Computed values

With PBE+D3(BJ), we obtain for a sheet of Bi2SeTe2 (two layers, parallel, Te over Se) an electron affinity of 4.57 eV.